Relaxed structures from a DFT study of Ga on Zn's site next to W on In's site in InGaZnO4 (P2/m)

They can include metastable forms and reference structures, such as a clean host or a free molecule. Learned potentials proposed many of the starting structures, and made any amorphous part.

A periodic cell (Ga25In23O96WZn23, charge +2, net moment 2 μB), relaxed in HSE06:
168
Lattice="-6.6269 -7.6318 8.5523 -6.6422 7.5823 -8.6074 -3.3892 -9.5682 -8.6349" pbc="T T T"
O -10.071 -2.009 -14.89
Ga -8.354 -2.932 -14.739
O -13.269 -5.765 -12.774
O -6.721 -5.767 -12.804
O -8.367 -2.912 -12.799
O -10.015 -0.086 -12.814
O -10.099 -5.677 -12.659
O -11.608 -3.067 -12.738
O -8.312 2.812 -12.672
W -11.68 -4.862 -11.695
In -8.344 -4.816 -11.674
In -9.986 -1.963 -11.669
In -6.679 -1.947 -11.665
In -8.336 0.901 -11.67
O -11.74 -6.612 -10.725
O -6.719 -3.866 -10.674
O -8.359 -1.014 -10.671
O -8.385 -6.743 -10.595
O -10.106 -3.924 -10.627
Zn -11.677 -6.74 -8.68
Zn -5.049 -6.725 -8.692
Zn -13.314 -3.905 -8.703
Zn -6.696 -3.859 -8.679
Zn -8.34 -0.996 -8.679
Ga -13.358 -9.617 -8.628
Ga -8.385 -6.745 -8.63
Ga -10.03 -3.894 -8.628
Ga -11.661 -1.045 -8.637
Ga -5.042 -0.997 -8.586
Ga -6.691 1.863 -8.6
O -13.386 -7.73 -8.469
O -8.422 -4.862 -8.483
O -10.05 -2.018 -8.483
O -9.98 -7.669 -8.353
O -6.772 -7.749 -8.401
O -6.744 3.754 -8.359
O -11.618 -4.812 -8.308
O -4.99 -4.791 -8.307
O -6.643 -1.92 -8.288
O -8.285 0.943 -8.276
O -13.392 -9.623 -6.484
O -15.034 -6.79 -6.501
O -8.394 -6.746 -6.484
O -10.027 -3.891 -6.475
O -3.4 -3.887 -6.457
O -11.673 -1.054 -6.494
O -9.917 -9.553 -6.351
O -11.593 -6.706 -6.365
O -13.247 -3.855 -6.374
O -6.627 -3.821 -6.353
O -5.061 -1.014 -6.434
O -6.712 1.864 -6.398
O -8.345 4.78 -6.364
O -6.647 -9.646 -6.276
O -4.981 -6.673 -6.349
O -8.274 -0.949 -6.322
O -9.904 1.912 -6.289
O -4.936 4.76 -6.286
Ga -11.626 -4.817 -6.159
Zn -11.663 -10.54 -6.095
Ga -8.317 -10.533 -6.133
Ga -5.044 -10.543 -6.072
Zn -13.316 -7.685 -6.083
Ga -9.984 -7.672 -6.138
Zn -6.691 -7.647 -6.072
Ga -3.378 -7.641 -6.144
Ga -5.012 -4.787 -6.147
Zn -9.974 -1.963 -6.053
Ga -6.662 -1.936 -6.142
Zn -3.346 -1.939 -6.086
Ga -8.299 0.927 -6.115
Zn -4.995 0.926 -6.07
Zn -6.638 3.78 -6.053
Zn -8.334 -4.81 -6.049
O -8.325 -10.54 -4.178
O -9.988 -7.674 -4.205
O -11.634 -4.819 -4.22
O -5.018 -4.795 -4.202
O -13.277 -1.975 -4.244
O -6.67 -1.945 -4.192
O -10.001 -13.389 -4.115
O -11.636 -10.523 -4.11
O -13.287 -7.662 -4.105
O -6.658 -7.653 -4.084
O -8.303 -4.798 -4.071
O -9.946 -1.94 -4.07
O -3.327 -1.925 -4.097
O -11.605 0.904 -4.091
O -8.295 0.941 -4.145
O -4.98 0.95 -4.075
In -8.376 -12.451 -3.091
In -11.672 -12.444 -3.113
In -10.006 -9.575 -3.083
In -6.697 -9.557 -3.095
In -11.645 -6.718 -3.091
In -8.331 -6.709 -3.066
In -5.016 -6.697 -3.083
In -13.288 -3.873 -3.126
In -9.975 -3.858 -3.072
In -6.66 -3.846 -3.063
In -3.353 -3.835 -3.094
In -11.627 -1.013 -3.095
In -8.307 -0.999 -3.05
In -5.002 -0.989 -3.112
In -9.981 1.841 -3.064
In -6.633 1.861 -3.052
In -3.321 1.892 -3.098
O -11.711 -14.378 -2.125
O -6.594 -11.574 -2.147
O -8.35 -8.642 -2.083
O -10.007 -5.774 -2.078
O -3.373 -5.748 -2.076
O -11.665 -2.92 -2.085
O -5.004 -2.885 -2.063
O -6.652 -0.045 -2.051
O -8.37 -14.356 -1.988
O -9.997 -11.487 -1.984
O -5.03 -8.652 -2.005
O -11.652 -8.62 -1.975
O -13.304 -5.756 -1.981
O -6.654 -5.752 -1.954
O -1.683 -2.846 -1.96
O -3.312 -0.03 -1.988
O -8.307 -2.897 -1.941
O -9.966 -0.045 -1.94
Zn -8.332 -8.617 -0.097
Zn -9.983 -5.753 -0.096
Zn -3.34 -5.73 -0.092
Zn -11.631 -2.901 -0.108
Zn -4.974 -2.876 -0.081
Ga -1.688 -2.87 -0.066
Zn -6.618 -0.042 -0.059
Ga -3.326 -0.021 -0.109
Ga -8.366 -14.355 -0.037
Ga -10.015 -11.495 -0.036
Ga -6.657 -5.755 -0.012
Ga -8.312 -2.899 0
O -8.388 -12.468 0.123
O -10.055 -9.608 0.165
O -6.619 -9.554 0.247
O -11.712 -6.74 0.179
O -5.043 -6.744 0.163
O -6.687 -3.864 0.197
O -8.35 -1.013 0.208
O -9.967 -15.3 0.285
O -8.266 -6.673 0.283
O -9.926 -3.808 0.298
O -11.594 -0.956 0.327
O -1.739 -0.988 0.306
O -3.254 -3.785 0.353
O -4.87 -0.929 0.374
O -6.672 -5.772 2.126
O -8.334 -2.91 2.148
O -8.241 -8.579 2.227
O -9.899 -5.715 2.238
O -4.897 -2.841 2.315
Ga -6.632 -9.556 2.422
Ga -8.282 -6.69 2.406
Ga -9.934 -3.835 2.434
Zn -8.321 -12.427 2.506
Zn -4.977 -6.699 2.526
Zn -6.631 -3.837 2.53
Ga -3.296 -3.803 2.49
O -8.297 -6.689 4.354
In -8.297 -8.604 5.407
In -6.647 -5.741 5.499
O -6.683 -7.667 6.489
Zn -6.634 -7.639 8.44

A periodic cell (Ga25In23O96WZn23, charge +3, net moment 1 μB), relaxed in HSE06:
168
Lattice="-6.6269 -7.6318 8.5523 -6.6422 7.5823 -8.6074 -3.3892 -9.5682 -8.6349" pbc="T T T"
O -9.937 -1.968 -15.033
Ga -8.348 -2.927 -14.601
O -13.362 -5.812 -12.799
O -9.999 -0.099 -12.768
O -9.984 -5.762 -12.674
O -6.649 -5.795 -12.732
O -11.628 -2.909 -12.661
O -8.363 -2.914 -12.727
O -8.312 2.805 -12.645
In -11.66 -4.828 -11.664
In -8.36 -4.831 -11.613
In -10.012 -1.969 -11.579
In -6.683 -1.941 -11.6
In -8.332 0.894 -11.626
O -11.699 -6.747 -10.69
O -6.694 -3.89 -10.652
O -8.334 -6.745 -10.56
O -8.361 -1.013 -10.622
O -10.013 -3.881 -10.523
Zn -11.68 -6.73 -8.696
Zn -6.685 -3.863 -8.652
Ga -6.709 -9.571 -8.625
Ga -8.372 -6.734 -8.606
Zn -5.038 -6.725 -8.613
Ga -10.029 -3.879 -8.575
Zn -8.34 -1 -8.634
Ga -5.016 -1.003 -8.581
Ga -6.67 1.845 -8.57
Ga -8.308 4.692 -8.572
O -13.424 -7.726 -8.528
O -6.736 -7.695 -8.463
O -8.41 -4.854 -8.417
O -4.967 -4.808 -8.35
O -10.074 -1.99 -8.395
O -6.702 3.731 -8.359
O -9.974 -7.658 -8.333
O -11.641 -4.795 -8.299
O -6.621 -1.921 -8.293
O -8.288 0.951 -8.257
O -13.449 -9.633 -6.561
O -6.711 -9.61 -6.509
O -15.053 -6.786 -6.53
O -8.379 -6.766 -6.484
O -10.044 -3.9 -6.456
O -3.395 -3.886 -6.458
O -9.959 -9.559 -6.4
O -11.628 -6.711 -6.385
O -4.936 -6.693 -6.369
O -6.591 -3.835 -6.362
O -11.695 -1.016 -6.407
O -5.033 -1.024 -6.44
O -6.693 1.846 -6.409
O -8.351 4.719 -6.441
O -13.273 -3.825 -6.337
O -8.256 -0.966 -6.333
O -9.933 1.89 -6.267
O -4.895 4.801 -6.304
Ga -8.338 -10.516 -6.189
Ga -9.998 -7.671 -6.186
Ga -11.656 -4.817 -6.166
Zn -11.695 -10.514 -6.126
Zn -13.333 -7.696 -6.077
Zn -6.679 -7.671 -6.06
Zn -8.324 -4.819 -6.087
Ga -4.988 -4.799 -6.117
Zn -9.981 -1.956 -6.078
Ga -6.638 -1.944 -6.148
Ga -8.297 0.92 -6.138
Zn -4.983 0.915 -6.054
Zn -5.036 -10.521 -6.003
Ga -3.35 -7.663 -6.05
Zn -3.337 -1.945 -6.048
Zn -6.633 3.781 -6.027
O -8.345 -10.519 -4.241
O -10.003 -7.668 -4.245
O -11.66 -4.825 -4.224
O -5.003 -4.814 -4.193
O -6.657 -1.952 -4.205
O -13.278 -1.925 -4.153
O -8.325 0.919 -4.187
O -9.98 -13.542 -4.086
O -11.663 -10.499 -4.132
O -13.309 -7.684 -4.104
O -6.641 -7.651 -4.091
O -8.298 -4.797 -4.105
O -9.973 -1.925 -4.087
O -3.314 -1.921 -4.052
O -4.957 0.924 -4.055
In -11.674 -12.392 -3.143
In -8.334 -12.393 -3.118
In -10.002 -9.556 -3.132
In -6.681 -9.556 -3.081
In -11.649 -6.725 -3.111
In -8.332 -6.711 -3.115
In -5.02 -6.699 -3.053
In -13.295 -3.891 -3.082
In -9.978 -3.871 -3.124
In -6.665 -3.851 -3.089
In -3.347 -3.841 -3.056
In -8.306 -0.998 -3.107
In -5.004 -0.995 -3.073
In -9.923 1.887 -3.076
In -6.635 1.873 -3.06
In -3.342 1.87 -3.057
In -11.623 -1.053 -3.047
In -1.687 -0.992 -3.046
O -11.478 -14.501 -2.14
O -6.71 -11.478 -2.086
O -8.361 -8.627 -2.111
O -10.002 -5.777 -2.112
O -3.375 -5.753 -2.058
O -11.647 -2.949 -2.078
O -5.02 -2.904 -2.075
O -6.676 -0.049 -2.074
O -8.522 -14.397 -2.04
O -10.016 -11.512 -2.048
O -11.635 -8.621 -1.979
O -13.293 -5.784 -1.961
O -6.676 -5.748 -1.958
O -8.329 -2.893 -1.981
O -10.02 0.002 -2.03
O -5.035 -8.596 -1.934
O -1.668 -2.861 -1.903
O -3.285 0 -1.947
Ga -10.01 -11.499 -0.063
Zn -6.693 -11.453 -0.091
Zn -8.335 -8.612 -0.135
Zn -9.977 -5.762 -0.143
Zn -3.344 -5.728 -0.086
Zn -11.614 -2.941 -0.089
Ga -8.332 -2.893 -0.055
Zn -4.991 -2.882 -0.1
Zn -6.646 -0.03 -0.087
Ga -8.385 -14.355 -0.017
Ga -5.038 -8.603 0.001
Ga -6.684 -5.743 -0.03
Ga -10.005 -0.032 -0.046
O -8.409 -12.49 0.089
O -10.03 -9.626 0.143
O -11.659 -0.941 0.078
O -9.968 -15.366 0.213
O -11.676 -6.747 0.19
O -5.065 -6.717 0.202
O -6.722 -3.852 0.186
O -8.407 -1.012 0.153
O -1.613 -0.939 0.16
O -6.64 -9.514 0.322
O -8.283 -6.68 0.305
O -9.905 -3.835 0.324
O -3.282 -3.79 0.338
O -4.908 -0.944 0.293
O -6.686 -5.741 2.118
O -8.331 -2.888 2.197
O -8.256 -8.546 2.331
O -9.874 -5.714 2.348
O -4.924 -2.835 2.304
Ga -8.267 -6.674 2.408
Zn -8.327 -12.421 2.537
Ga -6.649 -9.526 2.468
Zn -4.998 -6.666 2.454
Ga -9.91 -3.833 2.459
Zn -6.634 -3.816 2.478
Ga -3.311 -3.806 2.471
O -8.109 -6.624 4.454
O -5.209 -6.564 4.578
W -6.628 -5.705 5.512
O -6.685 -7.496 6.571
Ga -6.622 -7.624 8.522

A periodic cell (Ga25In23O96WZn23, charge +2, net moment 2 μB), relaxed in HSE06:
168
Lattice="-6.6269 -7.6318 8.5523 -6.6422 7.5823 -8.6074 -3.3892 -9.5682 -8.6349" pbc="T T T"
O -9.949 -1.96 -15.025
Ga -8.356 -2.921 -14.629
O -13.365 -5.812 -12.813
O -6.706 -5.78 -12.768
O -10.006 -0.098 -12.766
O -10 -5.766 -12.682
O -11.636 -2.915 -12.663
O -8.374 -2.909 -12.745
O -8.313 2.799 -12.652
In -11.678 -4.84 -11.672
In -8.368 -4.829 -11.635
In -10.018 -1.973 -11.587
In -6.687 -1.943 -11.616
In -8.335 0.893 -11.629
O -11.722 -6.763 -10.704
O -6.712 -3.878 -10.658
O -8.351 -6.737 -10.558
O -8.364 -1.016 -10.63
O -10.02 -3.887 -10.533
Zn -11.688 -6.738 -8.714
Zn -5.044 -6.713 -8.678
Zn -6.685 -3.861 -8.664
Ga -6.707 -9.568 -8.625
Ga -8.377 -6.732 -8.609
Ga -10.029 -3.884 -8.585
Zn -8.337 -1.005 -8.64
Ga -5.018 -0.998 -8.583
Ga -6.667 1.846 -8.576
Ga -8.309 4.693 -8.58
O -13.428 -7.727 -8.504
O -6.744 -7.692 -8.452
O -8.409 -4.852 -8.414
O -10.069 -1.996 -8.404
O -6.703 3.73 -8.369
O -9.98 -7.656 -8.331
O -11.638 -4.805 -8.311
O -4.968 -4.797 -8.325
O -6.618 -1.922 -8.292
O -8.28 0.946 -8.267
O -13.439 -9.636 -6.551
O -6.711 -9.608 -6.509
O -15.068 -6.795 -6.532
O -8.385 -6.763 -6.479
O -10.047 -3.904 -6.461
O -9.956 -9.558 -6.397
O -11.629 -6.714 -6.379
O -4.941 -6.691 -6.369
O -3.394 -3.878 -6.448
O -13.271 -3.842 -6.353
O -6.597 -3.83 -6.353
O -11.694 -1.027 -6.428
O -5.04 -1.016 -6.431
O -6.688 1.845 -6.414
O -8.351 4.72 -6.448
O -8.256 -0.969 -6.341
O -9.922 1.889 -6.292
O -4.911 4.803 -6.324
Ga -8.336 -10.516 -6.186
Ga -10 -7.672 -6.182
Ga -11.655 -4.824 -6.167
Zn -11.691 -10.525 -6.12
Zn -13.34 -7.697 -6.089
Zn -6.678 -7.666 -6.067
Ga -3.364 -7.664 -6.051
Zn -8.326 -4.816 -6.083
Ga -4.989 -4.798 -6.129
Zn -9.979 -1.96 -6.077
Ga -6.639 -1.942 -6.139
Ga -8.293 0.918 -6.141
Zn -5.036 -10.52 -6.008
Zn -3.338 -1.936 -6.048
Zn -4.977 0.921 -6.041
Zn -6.637 3.782 -6.033
O -8.343 -10.513 -4.242
O -10.002 -7.669 -4.24
O -11.654 -4.827 -4.225
O -5.003 -4.813 -4.194
O -13.289 -1.961 -4.181
O -6.652 -1.948 -4.197
O -8.315 0.909 -4.194
O -10.006 -13.457 -4.076
O -11.664 -10.498 -4.13
O -13.311 -7.68 -4.111
O -6.643 -7.652 -4.092
O -8.296 -4.796 -4.1
O -9.952 -1.94 -4.09
O -3.31 -1.916 -4.052
O -4.944 0.936 -4.045
In -11.678 -12.403 -3.134
In -8.356 -12.403 -3.125
In -10.003 -9.559 -3.124
In -6.686 -9.561 -3.078
In -11.649 -6.726 -3.113
In -8.329 -6.711 -3.109
In -13.293 -3.888 -3.092
In -9.974 -3.869 -3.111
In -6.66 -3.849 -3.081
In -3.345 -3.84 -3.061
In -11.612 -1.041 -3.077
In -8.299 -1 -3.088
In -4.991 -0.985 -3.066
In -9.952 1.86 -3.106
In -6.639 1.873 -3.062
In -5.022 -6.699 -3.048
In -1.673 -0.99 -3.05
In -3.324 1.897 -3.038
O -11.569 -14.381 -2.159
O -6.722 -11.488 -2.091
O -8.36 -8.622 -2.105
O -10.001 -5.779 -2.107
O -3.373 -5.752 -2.055
O -11.645 -2.941 -2.085
O -5.013 -2.9 -2.072
O -6.664 -0.046 -2.069
O -8.52 -14.392 -2.033
O -10.003 -11.468 -2.017
O -11.641 -8.617 -1.979
O -13.292 -5.782 -1.968
O -6.671 -5.748 -1.956
O -8.32 -2.898 -1.967
O -9.973 -0.018 -1.999
O -5.036 -8.602 -1.933
O -1.669 -2.866 -1.909
O -3.278 0.003 -1.94
Ga -10.009 -11.487 -0.062
Zn -6.697 -11.465 -0.097
Zn -8.331 -8.607 -0.126
Zn -9.969 -5.763 -0.133
Zn -3.346 -5.734 -0.074
Zn -11.615 -2.932 -0.098
Zn -4.992 -2.882 -0.091
Zn -6.643 -0.029 -0.082
Ga -8.395 -14.362 -0.034
Ga -5.038 -8.604 0.011
Ga -6.672 -5.744 -0.017
Ga -8.324 -2.9 -0.031
Ga -9.991 -0.036 -0.044
O -8.414 -12.495 0.108
O -11.654 -0.934 0.123
O -9.983 -15.373 0.19
O -10.032 -9.61 0.164
O -11.675 -6.745 0.185
O -5.061 -6.722 0.196
O -6.713 -3.858 0.183
O -8.391 -1.015 0.172
O -1.613 -0.941 0.164
O -6.641 -9.526 0.314
O -8.272 -6.676 0.304
O -9.912 -3.834 0.315
O -3.279 -3.79 0.33
O -4.906 -0.94 0.292
O -6.676 -5.741 2.125
O -8.334 -2.899 2.174
O -8.251 -8.546 2.316
O -9.869 -5.717 2.328
O -4.921 -2.832 2.287
Ga -8.257 -6.672 2.426
Zn -8.331 -12.429 2.525
Ga -6.65 -9.539 2.462
Zn -4.996 -6.674 2.53
Ga -9.924 -3.832 2.458
Zn -6.633 -3.819 2.536
Ga -3.31 -3.807 2.467
O -8.11 -6.642 4.452
O -5.11 -6.651 4.576
W -6.633 -5.715 5.528
O -6.65 -7.575 6.56
Ga -6.62 -7.63 8.484
